r²SCAN+SOC gives Te3SeO8 in P-1, #2 a hole-band spin splitting of 0.00 meV, a valence-band spin-splitting constant of 0.00 eV Å, a CB spin splitting of 0.00 meV and a CB spin-splitting coefficient α of 0.00 eV Å.
DFT-HSE06 gives RbBaPdF6 in Imma, #74 a calculated energy gap of 3.26 eV.
DFT-r2SCAN gives CaLaCu2 in Amm2, #38 a number of 5d electrons per lanthanum atom in filled states of 2.6, a centroid of the occupied La 5d PDOS (E_F = 0) of -1.73 eV, a number of 4f electrons per lanthanum atom in filled states of 0.1, a centroid of the occupied La 4f PDOS (E_F = 0) of -1.61 eV, a number of 3d electrons per copper atom in filled states of 9.8 and a centroid of the occupied Cu 3d PDOS (E_F = 0) of -3.14 eV.
DFT-r2SCAN predicts that La6CoNiSn2 in I4/mmm, #139 has an average volume of lanthanum atoms by Bader partitioning of 26.4 Å3, an average volume of cobalt atoms by Bader partitioning of 19.9 Å3, an average volume of nickel atoms by Bader partitioning of 21.2 Å3 and an average volume of tin atoms by Bader partitioning of 52.4 Å3.
DFT-r2SCAN gives SrPd3In2 in P6/mmm, #191 an imaginary part of the interband dielectric function at 0.5 eV of 36, an imaginary part of the interband dielectric function at 0.75 eV of 27, an imaginary part of the interband dielectric function at 1 eV of 28, an imaginary part of the interband dielectric function at 1.25 eV of 31, an imaginary part of the interband dielectric function at 1.5 eV of 22 and an imaginary part of the interband dielectric function at 2 eV of 12.
r²SCAN+rVV10 predicts that RbK2Cu3Sb2 in R-3m, #166 has an average Rb Bader charge of 0.75 e, an average K Bader charge of 0.75 e, an average Cu Bader charge of -0.15 e and an average Sb Bader charge of -0.89 e.
DFT-r2SCAN gives Sr2RhPuO6 in P2_1/c, #14 an electron DOS effective mass of 7.1 m_0, an effective DOS N_c (T = 300 K) of 4.7e+20 cm^-3, a separation between the lowest conduction band and the next one of the same spin of 0.00 eV, an energy distance to the bottom of the conduction band of opposite spin of 0.81 eV, a hole effective mass of 3.4 m_0 and a m*_DOS,h of 2.5 m_0.
r²SCAN shifted to the HSE06 gap+SOC gives Ag2PbSiS4 in I222, #23 a refractive index at 589 nm for light polarized along a of 3.04, a refractive index n_b at 589 nm of 3.00 and an index of refraction along c at a wavelength of 589 nm of 3.08.
r²SCAN+rVV10 gives C18H14AuCl2PSe in P-1, #2 a number of 4p electrons per selenium atom in filled states of 4.3, a normalized first moment of the occupied Se 4p projected density of states about the VBM of -1.92 eV, a number of 3p electrons per chlorine atom in filled states of 5.5 and a normalized first moment of the occupied Cl 3p projected density of states about the VBM of -1.38 eV.
DFT-r2SCAN gives SrCo6As4 in P-6m2, #187 a number of 3d electrons per cobalt atom in filled states of 7.9, a centroid of the occupied Co 3d PDOS (E_F = 0) of -2.00 eV, a number of 4s electrons per arsenic atom in filled states of 1.6, a centroid of the occupied As 4s PDOS (E_F = 0) of -12.11 eV, a number of 4p electrons per arsenic atom in filled states of 3.9 and a centroid of the occupied As 4p PDOS (E_F = 0) of -4.54 eV.
DFT-r2SCAN predicts that Sr2Mn3Sb2O2 in I4/mmm, #139 has a principal EFG component V_zz at the Sr site of 1.64 ×10²¹ V/m², an EFG asymmetry parameter η at the Sr site of 0.22, a magnitude of C_Q(Sr) of 12.1 MHz, a maximum strontium nuclear quadrupole resonance (NQR) frequency of 2.01 MHz, a principal EFG component V_zz at the Sb site of 1.34 ×10²¹ V/m² and an EFG asymmetry parameter η at the Sb site of 0.54.
DFT-r2SCAN gives Ni3Ga in I4/mmm, #139 a shortest Ni–Ga distance of 2.48 Å and a Ni–Ni nearest-neighbor distance of 2.48 Å.
DFT-r2SCAN gives NbVAl2 in P4/mmm, #123 an imaginary part of the interband dielectric function at 0.5 eV of 61, an imaginary part of the interband dielectric function at 0.75 eV of 62, an imaginary part of the interband dielectric function at 1 eV of 44, an imaginary part of the interband dielectric function at 1.25 eV of 43, an imaginary part of the interband dielectric function at 1.5 eV of 34 and an imaginary part of the interband dielectric function at 2 eV of 20.
DFT-r2SCAN gives La3Ga3Ge in Imm2, #44 a number of 4p electrons per gallium atom in filled states of 2.2, a centroid of the occupied Ga 4p PDOS (E_F = 0) of -1.99 eV, a number of 4s electrons per germanium atom in filled states of 1.2, a centroid of the occupied Ge 4s PDOS (E_F = 0) of -8.71 eV, a number of 4p electrons per germanium atom in filled states of 2.8 and a centroid of the occupied Ge 4p PDOS (E_F = 0) of -2.69 eV.
r²SCAN+rVV10 predicts that Pb5S2I6 in C2/m has a C44 of 10.7 GPa, a C55 of 14.4 GPa, a C66 of 14.9 GPa, a C15 of 1.3 GPa, a C25 of 0.8 GPa and a C35 of 2.8 GPa.
DFT-r2SCAN predicts that Na3Mn2PuS6 in C2/m, #12 has a magnetic moment per atom of 1.08 μB per atom.